crystal & system & theory & remark & result \\
\hline
CO-precovered Mo(110) (10.7 CO per nm²) with adsorbed CH$_3$CH(CH$_3$)OH & A = 1.12 nm² & rev-vdW-DF2 & - & longest C-C bond length within the adsorbate 1.53 Å; C-O bond length within the adsorbate 1.44 Å \\
cyclo[CH(SiI2)CHCHCHCH] adsorbed on Sc/Si-terminated ScSi(010) (axes c < a < b) & - & rev-vdW-DF2 & some starts fell apart, so it may be short-lived & longest C-C bond length within the adsorbate 1.50 Å \\